Calculated properties

When lanthanum lutetium oxide (LaLuO<sub>3</sub>) in #156 is calculated with PBEsol, the E<sub>form</sub> is -3.45 eV per atom. In experiments on unstrained HfS2 (CdI2 type, P-3m1), the static permittivity is 23.1 (in the basal plane, 298 K, infrared reflectance). When 1T-HfS<sub>2</sub> (biaxially strained by +0.8% in the (0001) plane) is calculated with PBE+D3(BJ), the static relative permittivity is 30.1. We ran optB88-vdW on SnGe<sub>2</sub>Sb<sub>2</sub>Se<sub>6</sub> in #160 and found that its density of electronic states g(E) within roughly 0.4 eV on either side of the Fermi level is 0.202 states/eV per atom. When Mn2AlNbS6 in R3 is calculated with PBEsol, the magnetic moment is 0.60 Bohr magnetons per atom. When a 2D sheet of molybdenum oxide (MoO<sub>3</sub>) is calculated with HSE06@PBE, the E<sub>vac</sub> − E<sub>CBM</sub> is 6.34 eV. When CuAu-ordered Ga<sub>2</sub>PAs is calculated with GFN1-xTB (tight binding) (remark: without LO-TO splitting), the highest Γ-point phonon frequency is 296 cm-1. In the lab, unstrained ZnSe0.5Te0.5 (alloy, F-43m) shows a band gap of 2.3 eV. We ran PBE0 on Zn<sub>2</sub>SeTe in #115 (biaxially strained by +1% in the (100) plane) and found that its calculated E<sub>gap</sub> is 2.53 eV. When yttrium indium nitride (Y<sub>3</sub>In<sub>5</sub>N<sub>8</sub>) in #35 (biaxially strained by +1.2% in the (001) plane) is calculated with LDA, the first-shell N bond distance (max.) is 2.443 Å and the relative change in the (001) interplanar spacing is -0.724 %. When zinc indium aluminum oxide (Zn<sub>2</sub>InAl<sub>3</sub>O<sub>8</sub>) in #8 is calculated with SevenNet-0 (machine-learned potential), the shear modulus (VRH average) is 62.56 GPa and the Hill Young's modulus E<sub>H</sub> is 167.0 GPa. When indium gallium aluminum phosphide (In<sub>2</sub>GaAl<sub>3</sub>P<sub>6</sub>) in #8 (-2% axial strain in the [010] direction) is calculated with PBEsol, the first-shell Ga bond distance (max.) is 2.405 Å and the average transverse strain is 0.524 %. When Fe3CoNi in Fmm2 is calculated with PBE, the magnetic moment is 2.01 Bohr magnetons per atom. We ran rev-vdW-DF2 on W2O3S3 in Cmm2 (at 2 GPa) and found that its cell parameter a is 7.297 Å, its b is 9.192 Å, its c is 4.867 Å, its density is 5.207 g/cm3, its average nearest-neighbor distance is 1.990 Å and its minimum first-shell distance around O is 1.728 Å.